Simulation summary

Task: estimate the HSE06 (relaxed in HSE06) result for an O vacancy in amorphous InGaZnO4 (cooled at 270 K/ps) (168-atom sample no. 7, Fermi level at the conduction band minimum, against ½O2) (remark: a learned potential made the glass; not checked against measurements; corrected for the glass's own relaxation).
Answer: lowest defect formation energy over all sites, charge state +2 2.02 eV